First-principles data

Q: What does GGA-PBEsol give for La2Pt2Pd2P3 (I-4m2)?
A: The mean density of states in a window of roughly ±0.2 eV centred on EF is 0.239 states/eV per atom.

Task: estimate the GGA-PBEsol result for Ta5Ti3 (Im-3m) (in the Ta5W3 lattice).
Answer: mean density of states in a window of roughly ±0.2 eV centred on EF 1.706 states/eV per atom